Simulation summary

crystal  space group  method  result
monoclinic Pd₄Fe₂SeS₃  Cm, #8  DFT-r2SCAN  energy above competing phases 119 meV/atom; states at Fermi level 0.24 per eV per atom
monoclinic SnHf₂O₆  P2₁/c, #14  r2SCAN+rVV10  energy above competing phases 31 meV/atom; cohesive energy 6.97 eV/atom
monoclinic ScFeCaO₄  P2₁/m, #11  r2SCAN+U  energy above competing phases 11 meV/atom
triclinic Al₅Au₂Mg₃  P1̄, #2  DFT-r2SCAN  energy above competing phases 26 meV/atom; cohesive energy 3.29 eV/atom; states at Fermi level 0.23 per eV per atom
Li22Cu4O13  C2/m  DFT-r2SCAN  energy above competing phases 25 meV/atom
rhombohedral Ni₃SiO₅  R3̄m, #166  r2SCAN+U  energy above competing phases 6 meV/atom
orthorhombic Cu₂Ru₅Hf  Pma2, #28  DFT-r2SCAN  energy above competing phases 72 meV/atom; states at Fermi level 0.56 per eV per atom
Mo3Te5  P-1  r2SCAN+rVV10  energy above competing phases 30 meV/atom; cohesive energy 4.09 eV/atom; states at Fermi level 0.14 per eV per atom